At the PET-OMAD-S (machine-learned potential) level, Ir7Hg intermetallic (Fm-3m) (on the lattice of Ir7In) shows a longitudinal speed of sound in a polycrystal of 4.945 km/s, a transverse speed of sound in a polycrystal of 2.832 km/s and an elastic Debye temperature of 383.3 K. At the r2SCAN+D3(BJ) level, Br4C6O6Ru2 (C2/m) shows a volume of 19 Å³/atom.